- Si (Fd-3m), Si-site S at a full 60° dislocation, Burgers vector 1/2⟨110⟩, line along ⟨110⟩, glide plane (111), core structure: glide set, with a 5/7 ring and its core atoms paired along the line, one defect per 15.4 Å of line: r²SCAN distance from S to its nearest atom (at the core, charge 0) 2.18 Å, Löwdin charge of S (at the core, charge 0) -0.19 e, distance of its best site from the core's centre (charge 0) 0.9 Å, excess Voronoi volume of its best site in the clean core (charge 0) 2.6 %